wurtzite ZnO (P63mc), As on Zn's site, charge +1, no free-carrier scattering, 1e20 defects/cm³, averaged over directions | HSE06 (partly with r²SCAN force constants) + T-matrix and Boltzmann transport (remark: the same calculation in r2SCAN missed its lab check on dopants that give free carriers; the defect's scattering is probably a little low) | lattice thermal conductivity at 200 K: 35.3 W/(m K) | lattice thermal conductivity at 400 K: 20.4 W/(m K) | lattice thermal conductivity at 600 K: 14.4 W/(m K)
Cp adsorbed on Si-terminated C49-TiSi2(021) (axes a < c < b) | rev-vdW-DF2 (remark: this method missed its lab check) | formation energy (against CH4(g) and H2(g)): 5.28 eV
clean tungsten (110) surface, reaction Mo(cht)(CO)3 → C10H7MoO3* + H* (by C-H scission; Mo(cht)(CO)3 = tricarbonyl(cycloheptatriene)molybdenum) at a full inhibitor layer of (dimethylamino)trimethylsilane (bound by SiMe3(NMe2) → SiC5H14N* + ½ H2; 2.0 per nm²), less one molecule per cell,, 1.48 nm² cell | rev-vdW-DF2//r²SCAN+rVV10 (remark: not checked against measurements; an unconfirmed saddle; other bonds change too) | transition-state energy (relative to the separated reactants): -4.53 eV | activation barrier (from the adsorbed state): 0.71 eV | shift of the transition-state energy by the inhibitor (inhibited less uninhibited surface, each at its best site): 0.72 eV
HfN (No. 225), vacancy-mediated Ru diffusion, on Hf's site, paired with a vacancy of Hf, rich limits set by the pure elements or spontaneous vacancies, ignoring other compounds | PBEsol on r²SCAN geometries (remark: the same calculation in r2SCAN missed its lab check; a lower path may be missing; diffusion in real samples may be far faster) | activation energy of diffusion with equilibrium vacancies (Hf-rich): 4.65 eV | activation energy of diffusion with equilibrium vacancies (N-rich): 2.75 eV